short-circuited W(110)/Pca2_1-HfO2(001)/W(110) heterostructure, 8 cation planes thick, bcc W strained to fit the film, abrupt single-domain model, polarization counted from cubic fluorite, with 1/2 O removed and 1/2 N added for each outermost cation at its top interface, at the top electrode / r2SCAN+rVV10 (remark: this method missed its lab check; includes any change in the interface's bonding) / Δφ_Bn on switching P from pointing toward the electrode to pointing away from it 0.41 eV / effective screening length λ_eff 0.033 angstrom
a shorted capacitor of wurtzite Al0.67Sc0.33N (0001) between Mo(110) electrodes, 8 cation planes thick, ordered alloy with zigzag chains of the rarer cation, bcc Mo strained to fit the film, single domain, with Y in place of all the outermost cations at its top interface, at the top electrode / PBEsol with a finer k-mesh on r2SCAN+rVV10 geometries (remark: the same calculation in r2SCAN+rVV10 missed its lab check; an interface reacted; carriers spilled into the film in r2SCAN+rVV10, so barriers and fields reflect a pinned band edge, not the interface; includes any change in the interface's bonding) / Δφ_Bn on switching P from pointing toward the electrode to pointing away from it -1.84 eV
(0001)-oriented WZ GaN between two shorted LaNiO3(001) electrodes terminated by NiO2 planes, 8 cation planes, cubic perovskite LaNiO3 electrodes pseudomorphically strained to the film, single domain / PBEsol with a finer k-mesh on r2SCAN+rVV10 geometries (remark: the same calculation in r2SCAN+rVV10 missed its lab check; an electrode reconstructed; an interface reacted; sensitive to spin; includes any change in the interface's bonding) / Δφ_Bn on switching P from pointing toward the electrode to pointing away from it 0.06 eV
shorted FeCAP made of (001)-oriented Pca21 Hf0.5Zr0.5O2 and (111)-oriented, titanium-terminated TiN electrodes, 8 cation planes thick, ordered alloy, rock-salt TiN strained to fit the film, abrupt single-domain model, polarization counted from cubic fluorite, with 1/2 N added for each outermost cation at its top interface, at the bottom electrode / LDA on r2SCAN+rVV10 geometries (remark: the same calculation in r2SCAN+rVV10 missed its lab check; a band edge is near the Fermi level in r2SCAN+rVV10, so carriers may spill into the film; electrons in the film probably pin an interface's barrier; includes any change in the interface's bonding) / Δφ_Bn on switching P from pointing toward the electrode to pointing away from it 0.41 eV
short-circuited Nb(110)/Pca2_1-Hf0.5Zr0.5O2(001)/Nb(110) heterostructure, film: 8 cation layers, ordered alloy, single domain, electrodes: BCC Nb strained to film, interfaces: abrupt, polarization reference: cubic fluorite / TASK on r2SCAN+rVV10 geometries (remark: the same calculation in r2SCAN+rVV10 missed its lab check; includes any change in the interface's bonding) / Δφ_Bn on switching P from pointing toward the electrode to pointing away from it 0.10 eV
w-AlN(0001) capacitor (Pt(111) electrodes, shorted, V = 0), 8 cation planes thick, fcc Pt strained to fit the film, abrupt single-domain model, with 1/3 N added for each outermost cation at its top interface, at the top electrode / r2SCAN+rVV10 (remark: this method missed its lab check; an electrode reconstructed; includes any change in the interface's bonding) / Δφ_Bn on switching P from pointing toward the electrode to pointing away from it -0.42 eV / effective screening length λ_eff -0.014 angstrom
metal–ferroelectric–metal stack (P4mm PbZr0.5Ti0.5O3 (001) film, RuO2 (101) electrodes with O termination, short-circuited), 11 cation planes thick, ending in (Zr,Ti)O2, ordered alloy, rutile RuO2 strained to fit the film, abrupt single-domain model / spin-polarized r2SCAN+rVV10 on geometries relaxed without spin (remark: the same calculation in r2SCAN+rVV10 missed its lab check; the electrode is strained by up to 5.5%; an electrode reconstructed; sensitive to spin; includes any change in the interface's bonding) / Δφ_Bn on switching P from pointing toward the electrode to pointing away from it 1.28 eV
a shorted capacitor of polar (Pca21) Hf0.5Zr0.5O2 (111) between Ir(111) electrodes, 6 cation planes thick, ordered alloy, fcc Ir strained to fit the film, abrupt single-domain model, polarization counted from cubic fluorite, with 1/2 O added for each outermost cation at its top interface, at the bottom electrode / PBEsol on r2SCAN+rVV10 geometries (remark: the same calculation in r2SCAN+rVV10 missed its lab check; includes any change in the interface's bonding) / Δφ_Bn on switching P from pointing toward the electrode to pointing away from it -0.10 eV
a shorted capacitor of polar (Pca21) HfO2 (001) between Mo(110) electrodes, 8 cation planes thick, bcc Mo strained to fit the film, abrupt single-domain model, polarization counted from cubic fluorite, with 1/2 O removed and 1/2 N added for each outermost cation at its top interface, at the bottom electrode / r2SCAN+rVV10 (remark: this method missed its lab check; includes any change in the interface's bonding) / Δφ_Bn on switching P from pointing toward the electrode to pointing away from it -0.55 eV / effective screening length λ_eff -0.045 angstrom
short-circuited Mo(110)/Pca2_1-Hf0.5Zr0.5O2(001)/Mo(110) heterostructure, 8 cation planes thick, ordered alloy, bcc Mo strained to fit the film, abrupt single-domain model, polarization counted from cubic fluorite, with Al in place of all the outermost cations and 1/2 O removed for each outermost cation at its top interface, at the bottom electrode / RPBE on r2SCAN+rVV10 geometries (remark: the same calculation in r2SCAN+rVV10 missed its lab check; includes any change in the interface's bonding) / Δφ_Bn on switching P from pointing toward the electrode to pointing away from it -0.02 eV
shorted FeCAP made of (001)-oriented Pca21 Hf0.5Zr0.5O2 and (100)-oriented, oxygen-terminated RuO2 electrodes, 10 cation planes thick, ordered alloy, rutile RuO2 strained to fit the film, abrupt single-domain model, polarization counted from cubic fluorite / LDA on r2SCAN+rVV10 geometries (remark: the same calculation in r2SCAN+rVV10 missed its lab check; sensitive to spin; includes any change in the interface's bonding) / Δφ_Bn on switching P from pointing toward the electrode to pointing away from it 1.48 eV
shorted FeCAP made of (001)-oriented Pca21 Hf0.5Zr0.5O2 and (100)-oriented, oxygen-terminated IrO2 electrodes, 8 cation planes thick, ordered alloy, rutile IrO2 strained to fit the film, abrupt single-domain model, polarization counted from cubic fluorite, with 1/2 O removed for each outermost cation at its top interface, at the bottom electrode / r2SCAN+rVV10 (remark: this method missed its lab check; an electrode reconstructed; includes any change in the interface's bonding) / Δφ_Bn on switching P from pointing toward the electrode to pointing away from it 2.20 eV / effective screening length λ_eff 0.277 angstrom
short-circuited Ni/o-HfO2/Ni heterostructure (polar Pca2_1 phase, all layers (111)-oriented), 6 cation layers thick, fcc Ni strained to match the film, abrupt interfaces, single domain, polarization referenced to cubic fluorite / r2SCAN+rVV10 (remark: this method missed its lab check; includes any change in the interface's bonding) / Δφ_Bn on switching P from pointing toward the electrode to pointing away from it -0.08 eV / effective screening length λ_eff -0.011 angstrom
a shorted capacitor of polar (Pca21) Hf0.5Zr0.5O2 (111) between Pt(111) electrodes, 6 cation planes thick, ordered alloy, fcc Pt strained to fit the film, abrupt single-domain model, polarization counted from cubic fluorite, with 1/2 O added for each outermost cation at its top interface, at the bottom electrode / LDA on r2SCAN+rVV10 geometries (remark: the same calculation in r2SCAN+rVV10 missed its lab check; an electrode reconstructed; includes any change in the interface's bonding) / Δφ_Bn on switching P from pointing toward the electrode to pointing away from it 0.20 eV
shorted FeCAP made of (001)-oriented Pca21 Hf0.5Zr0.5O2 and (111)-oriented, tantalum-terminated TaN electrodes, 8 cation planes thick, ordered alloy, rock-salt TaN strained to fit the film, abrupt single-domain model, polarization counted from cubic fluorite, with 1/2 N added for each outermost cation at its top interface, at the top electrode / RPBE on r2SCAN+rVV10 geometries (remark: the same calculation in r2SCAN+rVV10 missed its lab check; an electrode reconstructed; includes any change in the interface's bonding) / Δφ_Bn on switching P from pointing toward the electrode to pointing away from it 0.08 eV
shorted FeCAP made of (001)-oriented Pca21 Hf0.5Zr0.5O2 and (111)-oriented, nitrogen-terminated NbN electrodes, ordered alloy, 8 cation layers thick, NbN (NaCl structure) strained to the film's in-plane lattice, single-domain state, abrupt interfaces, polarization zero at cubic fluorite / TASK on r2SCAN+rVV10 geometries (remark: the same calculation in r2SCAN+rVV10 missed its lab check; an electrode reconstructed; includes any change in the interface's bonding) / Δφ_Bn on switching P from pointing toward the electrode to pointing away from it -1.93 eV
a shorted capacitor of polar (Pca21) Hf0.5Zr0.5O2 (001) on Ti-ended TiN(111) and under Mo(110), 8 cation planes thick, ordered alloy, rock-salt TiN and bcc Mo strained to fit the film, abrupt single-domain model, polarization counted from cubic fluorite, at the top electrode / TASK on r2SCAN+rVV10 geometries (remark: the same calculation in r2SCAN+rVV10 missed its lab check; includes any change in the interface's bonding) / Δφ_Bn on switching P from pointing toward the electrode to pointing away from it -0.17 eV
a shorted capacitor of polar (Pca21) Hf0.5Zr0.5O2 (001) between Cu(110) electrodes, 8 cation planes thick, ordered alloy, fcc Cu strained to fit the film, abrupt single-domain model, polarization counted from cubic fluorite / PBEsol with a finer k-mesh on r2SCAN+rVV10 geometries (remark: the same calculation in r2SCAN+rVV10 missed its lab check; includes any change in the interface's bonding) / Δφ_Bn on switching P from pointing toward the electrode to pointing away from it -0.44 eV
shorted capacitor of wurtzite Al0.67Sc0.33N (0001) on Pt(111) and under Hf-ended HfN(111), 8 cation planes thick, ordered alloy with zigzag chains of the rarer cation, fcc Pt and rock-salt HfN strained to fit the film, abrupt single-domain model, at the top electrode / r2SCAN+rVV10 (remark: this method missed its lab check; includes any change in the interface's bonding) / Δφ_Bn on switching P from pointing toward the electrode to pointing away from it 0.57 eV / effective screening length λ_eff 0.024 angstrom
short-circuited capacitor of tetragonal P4mm PbZr0.5Ti0.5O3(001) with Ir-terminated IrAl(001) electrodes, 16 cation planes thick, ending in (Zr,Ti)O2 below and PbO above, ordered alloy, CsCl-type IrAl strained to fit the film, abrupt single-domain model, at the bottom electrode / PBEsol with a finer k-mesh on r2SCAN+rVV10 geometries (remark: the same calculation in r2SCAN+rVV10 missed its lab check; the electrode is strained by up to 5.7%; sensitive to the k-mesh; carriers spilled into the film in r2SCAN+rVV10, so barriers and fields reflect a pinned band edge, not the interface; includes any change in the interface's bonding) / Δφ_Bn on switching P from pointing toward the electrode to pointing away from it 1.32 eV
short-circuited Mo(110)/Pca2_1-ZrO2(001)/Mo(110) heterostructure, 8 cation planes thick, bcc Mo strained to fit the film, abrupt single-domain model, polarization counted from cubic fluorite, with 1/2 H added for each outermost cation at its top interface, at the top electrode / RPBE on r2SCAN+rVV10 geometries (remark: the same calculation in r2SCAN+rVV10 missed its lab check; includes any change in the interface's bonding) / Δφ_Bn on switching P from pointing toward the electrode to pointing away from it 0.20 eV
wurtzite-phase AlN (0001) layer between two grounded Ru (0001) contacts, 8 cation planes thick, hcp Ru strained to fit the film, abrupt single-domain model, with 2/3 N added for each outermost cation at its top interface, at the top electrode / RPBE on r2SCAN+rVV10 geometries (remark: the same calculation in r2SCAN+rVV10 missed its lab check; includes any change in the interface's bonding) / Δφ_Bn on switching P from pointing toward the electrode to pointing away from it -1.15 eV
polar tetragonal (P4mm) PbZr0.5Ti0.5O3(001) slab between the (001) faces of two short-circuited chromium electrodes, 16 cation planes thick, ending in (Zr,Ti)O2 below and PbO above, ordered alloy, bcc Cr strained to fit the film, abrupt single-domain model, at the top electrode / LDA on r2SCAN+rVV10 geometries (remark: the same calculation in r2SCAN+rVV10 missed its lab check; sensitive to spin; a band edge may be pinned at the Fermi level; carriers spilled into the film in r2SCAN+rVV10, so barriers and fields reflect a pinned band edge, not the interface; electrons in the film probably pin an interface's barrier; includes any change in the interface's bonding) / Δφ_Bn on switching P from pointing toward the electrode to pointing away from it -0.06 eV
a shorted capacitor of wurtzite Al0.67Sc0.33N (0001) between Pt(111) electrodes, 8 cation planes thick, ordered alloy with zigzag chains of the rarer cation, fcc Pt strained to fit the film, abrupt single-domain model, with Hf in place of all the outermost cations at its top interface, at the bottom electrode / PBEsol on r2SCAN+rVV10 geometries (remark: the same calculation in r2SCAN+rVV10 missed its lab check; includes any change in the interface's bonding) / Δφ_Bn on switching P from pointing toward the electrode to pointing away from it -0.31 eV
wurtzite-phase Al0.86Sc0.14N (0001) layer between two grounded Ti (0001) contacts, single-domain film of 8 cation layers, zigzag-chain ordering of the minority cation, hcp Ti coherently strained to the film / TASK on r2SCAN+rVV10 geometries (remark: the same calculation in r2SCAN+rVV10 missed its lab check; an interface reacted; includes any change in the interface's bonding) / Δφ_Bn on switching P from pointing toward the electrode to pointing away from it -1.22 eV
a shorted capacitor of tetragonal (P4mm) PbTiO3 (001) between Pt(001) electrodes, 17 cation planes thick, ending in PbO, fcc Pt strained to fit the film, abrupt single-domain model, with Ba in place of all the outermost cations at its top interface, at the top electrode / RPBE on r2SCAN+rVV10 geometries (remark: the same calculation in r2SCAN+rVV10 missed its lab check; carriers spilled into the film in r2SCAN+rVV10, so barriers and fields reflect a pinned band edge, not the interface; includes any change in the interface's bonding) / Δφ_Bn on switching P from pointing toward the electrode to pointing away from it 1.47 eV
a shorted capacitor of tetragonal (P4mm) PbTiO3 (001) on SrO-ended SrRuO3(001) and under Pd(001), 17 cation planes thick, ending in TiO2, cubic perovskite SrRuO3 and fcc Pd strained to fit the film, abrupt single-domain model, at the top electrode / r2SCAN+rVV10 (remark: this method missed its lab check; sensitive to spin; a band edge is near the Fermi level in r2SCAN+rVV10, so carriers may spill into the film; carriers spilled into the film in r2SCAN+rVV10, so barriers and fields reflect a pinned band edge, not the interface; includes any change in the interface's bonding) / Δφ_Bn on switching P from pointing toward the electrode to pointing away from it 0.91 eV / effective screening length λ_eff 0.075 angstrom
short-circuited Rh/o-Hf0.5Zr0.5O2/Rh heterostructure (polar Pca2_1 phase, all layers (111)-oriented), thickness = 10 cation planes, ordered alloy configuration, misfit strain applied to the fcc Rh electrodes, abrupt interfaces and a single domain assumed, polarization w.r.t. nonpolar cubic fluorite / TASK on r2SCAN+rVV10 geometries (remark: the same calculation in r2SCAN+rVV10 missed its lab check; includes any change in the interface's bonding) / Δφ_Bn on switching P from pointing toward the electrode to pointing away from it -0.11 eV
zero-bias (short-circuit) FE-ZrO2(001) (Pca2_1) capacitor with two NiO2-terminated LaNiO3(001) contacts, t = 8 cation planes, cubic perovskite LaNiO3 electrode adopting the film lattice, abrupt interfaces, monodomain, P counted from cubic fluorite / r2SCAN+rVV10 (remark: this method missed its lab check; the electrode is strained by up to 5.7%; an electrode reconstructed; sensitive to spin; carriers spilled into the film in r2SCAN+rVV10, so barriers and fields reflect a pinned band edge, not the interface; includes any change in the interface's bonding) / Δφ_Bn on switching P from pointing toward the electrode to pointing away from it 0.15 eV / effective screening length λ_eff 0.013 angstrom
zero-bias junction of w-Zn0.67Mg0.33O(0001) with V-terminated VN(111) on both sides, monodomain ordered-alloy slab of 8 cation planes, minority cations forming zigzag chains, NaCl-structure VN strained to be commensurate with the slab / PBEsol with a finer k-mesh on r2SCAN+rVV10 geometries (remark: the same calculation in r2SCAN+rVV10 missed its lab check; an electrode reconstructed; an interface reacted; carriers spilled into the film in r2SCAN+rVV10, so barriers and fields reflect a pinned band edge, not the interface; includes any change in the interface's bonding) / Δφ_Bn on switching P from pointing toward the electrode to pointing away from it -1.24 eV
shorted FeCAP made of (001)-oriented Pca21 HfO2 and (111)-oriented, titanium-terminated TiN electrodes, 8 cation monolayers, rocksalt TiN epitaxially strained to the ferroelectric, atomically sharp interfaces, monodomain, P referenced to the Fm-3m fluorite phase / LDA on r2SCAN+rVV10 geometries (remark: the same calculation in r2SCAN+rVV10 missed its lab check; includes any change in the interface's bonding) / Δφ_Bn on switching P from pointing toward the electrode to pointing away from it -0.14 eV
polar tetragonal (P4mm) PbTiO3(001) slab between the (001) faces of two short-circuited gold electrodes, 17 cation planes thick, PbO-terminated, fcc Au electrodes strained to the film, abrupt single-domain model / LDA on r2SCAN+rVV10 geometries (remark: the same calculation in r2SCAN+rVV10 missed its lab check; the electrode is strained by up to 5.7%; a band edge may be pinned at the Fermi level; includes any change in the interface's bonding) / Δφ_Bn on switching P from pointing toward the electrode to pointing away from it 1.01 eV